Simulation summary

[LDA] hexagonal Pb₂KC₂O₆F (space group P6₃/mmc), 2D sheet, 2 layers: cleaving energy = 0.5 J m-2
[DD-PBE0] Ca2Sn3O8 (space group C2/m): calculated widest gap in the density of states around E_F = 5.457 eV, calculated ε(lowest unoccupied) − ε(highest occupied) = 5.457 eV
[r2SCAN] tetragonal Ag₄NiSc₅ (space group P4/mmm): lattice parameter a = 3.313 Å, c lattice constant = 17.36 Å, ρ_calc = 6.232 g/cc, average nearest-neighbor distance = 2.895 Å, minimum interatomic distance = 2.782 Å
[r2SCAN+SOC] monoclinic Zn₄Ag (space group C2/m), (001) face, 5.5 Å film (remark: doubtful: it includes the strain energy of another functional's geometry): specific surface energy = 1.0 J m-2
[r2SCAN] trigonal PdCa₂ (space group P31m), palladium-site silver (Ag_Pd) (site 2 of 2), 1 in 9: ΔE_sub = 0.8 eV
[r2SCAN] tetragonal PtCr (space group P4/mmm), neutral platinum on the chromium site (Pt_Cr), 32-atom cell (remark: not the ground state): electronic DOS in a window of about ±0.4 eV centered on the Fermi energy = 1.040 states/eV per atom, spin polarisation near the Fermi level = 35.39 %, total spin moment m_s of the cell = 36.74 μ_B, largest local magnetic moment (spin contribution) = 2.864 μ_B
[HSE06] ordered Hf₀.₅Ti₀.₅TaSe₄, selenium-site bromine (Br_Se) (site 1 of 8) in a sheet, 1 in 32: work function Φ = 5.2 eV
[HSE06] orthorhombic AuLaS₂ (space group Pbcm), lanthanum-site yttrium (Y_La), 1 in 8: ΔE_sub = 0.6 eV